Computed values

At the r²SCAN+rVV10 level, a TiTe2(0001) (P-3m1)/RbNdS2(10-14) (R-3m) stack shows a shortest interatomic distance across the interface of 3.50 Å and an interface dipole of 0.591 eV. According to r²SCAN+rVV10, a NdMg2(111) (Fd-3m)/Bi2Se3(0001) (R-3m) stack has a shortest interatomic distance across the interface of 2.46 Å and an interface dipole of -1.84 eV. According to r²SCAN+rVV10, Pm-3m ScAl3(100) on C2/c V2Se9(110) has a shortest interatomic distance across the interface of 2.44 Å and an interface dipole of -1.13 eV. According to r²SCAN+rVV10, a VB2(10-12) (P6/mmm)/MgO(100) (Fm-3m) stack has a shortest interatomic distance across the interface of 2.02 Å and an interface dipole of 1.28 eV.